Simulation summary

Task: estimate the r2SCAN with HSE06 band edges result for Ta3Pt on top of a-HfO2 (remark: a learned potential made the glass; doubtful).
Answer: hole barrier 4.09 eV

Task: estimate the r2SCAN+rVV10 result for V2GaC(10-10)/ZnTe(110) (remark: this method failed a lab check: work of separation).
Answer: work of separation 0.677 J/m²

Q: What does HSE06+SOC give for the In0.875Ga0.125As0.75Sb0.25/In0.9375Ga0.0625As interface (substrate: InAs(001))?
A: The electron barrier from the first layer into the second is -0.0897 eV, the hole barrier from the first layer into the second is 0.264 eV, the calculated first layer's gap is 0.103 eV and the calculated second layer's gap is 0.277 eV.

Task: estimate the r2SCAN+rVV10 result for SiC(110) (F-43m)/Bi2Te3(0001).
Answer: work of separation 0.514 J/m², shortest distance across 2.23 Å and interface dipole 0.455 eV

Q: What does r2SCAN+rVV10 give for Ti5Si3(0001)/MgGeO3(11-1) (remark: this method failed a lab check: work of separation)?
A: The work of separation is 3.17 J/m².

Task: estimate the r2SCAN+rVV10 result for I4/mcm BaTe2(101) on Pmn21 Cu2HgSiS4(110).
Answer: work of separation 0.527 J/m², shortest distance across 2.60 Å and interface dipole -0.469 eV

Task: estimate the r2SCAN+rVV10 result for single-layer BiOBr contacted by NbC(100).
Answer: unrelaxed work of separation 0.462 J/m², spacing 3.19 Å, work function of the contact 3.65 eV and change of vacuum level on adding the sheet 0.637 eV

Q: What does r2SCAN+rVV10 give for TbMg(110)/TmIn3(110)?
A: The work of separation is 2.04 J/m², the shortest distance across is 2.92 Å and the contact potential is -0.318 eV.

Q: What does r2SCAN+rVV10 give for P-62m SrP(10-10) on F-43m BAs(110)?
A: The work of separation is 1.46 J/m², the shortest distance across is 2.04 Å and the interface dipole is -2.46 eV.

Q: What does r2SCAN+rVV10 give for InAl3Sb4 (P-43m)?
A: The calculated band gap is 1.18 eV.

Task: estimate the r2SCAN+rVV10 result for Fd-3m ZnCr2O4(100) on Fd-3m C(100).
Answer: shortest distance across 1.23 Å and interface dipole 0.0517 eV

Task: estimate the r²SCAN result for a Pd2Si/SiGe(110) Schottky junction.
Answer: interface energy 1.00 J/m²

Task: estimate the r2SCAN+rVV10 with HSE06 band edges result for a DyCl3(001)/Ba3Nb2O8(01-15) junction (remark: 4f levels left out).
Answer: valence offset (film less substrate) 0.340 eV and conduction offset (film less substrate) -1.06 eV

Task: estimate the r2SCAN+rVV10 with HSE06 band edges result for an Al6Ge5(10-11)/TiO2(101) (I41/amd) junction.
Answer: valence offset (film less substrate) 2.84 eV and conduction offset (film less substrate) 0.0513 eV

Q: What does r2SCAN+rVV10 with HSE06 band edges give for a PbSe(100)/KCl(100) junction?
A: The valence offset (film less substrate) is 3.38 eV and the conduction offset (film less substrate) is -2.90 eV.

Q: What does r²SCAN give for Ba3Mo on top of a-Al2O3 (remark: a learned potential made the glass; this method failed a lab check: effective work function on HfO₂)?
A: The effective work function is 3.27 eV.

Q: What does r2SCAN+D4 give for YBiTe3 (R3m)?
A: The energy of formation is -0.95 eV per atom.

Q: What does r²SCAN give for a Zr5Si3/CdZnTe2(001) Schottky junction?
A: The interface energy is 0.349 J/m².

Q: What does r2SCAN+rVV10 give for I4122 CdAs2(100) on I4/mmm Sr4P2O(101)?
A: The work of separation is 1.28 J/m², the shortest distance across is 2.48 Å and the interface dipole is 1.44 eV.

Q: What does r²SCAN give for Sc3W on amorphous ZrO2 (remark: a learned potential made the glass)?
A: The work function of the parted electrode is 3.13 eV and the unrelaxed work of separation is 4.59 J/m².

Q: What does r2SCAN+rVV10 give for Ta2N(11-2-1)/RuO2(101)?
A: The work of separation is 4.40 J/m², the shortest distance across is 1.89 Å and the contact potential is -1.09 eV.

Q: What does r2SCAN+rVV10 with HSE06 band edges give for a Pr2O2S(0001)/WSe2(0001) junction (remark: 4f levels left out)?
A: The valence offset (film less substrate) is -0.757 eV and the conduction offset (film less substrate) is 1.70 eV.

Q: What does HSE06+SOC give for the GaAs/In0.25Al0.5Ga0.25As0.0625P0.9375 interface (substrate: GaAs(001))?
A: The hole barrier from the first layer into the second is 0.665 eV and the calculated first layer's gap is 1.30 eV.

Q: What does r2SCAN with HSE06 band edges give for a Pd/ZnSe(110) Schottky junction (remark: this method failed a lab check: a barrier's change between two contacts on one III–V crystal; this method failed a lab check: a barrier's change between two nitrides or other such compounds on Si or Ge)?
A: The electron barrier is 1.07 eV and the hole barrier is 1.22 eV.
In experiments on Pd on ZnSe, the Schottky barrier for electrons is 1.16 eV (300 K).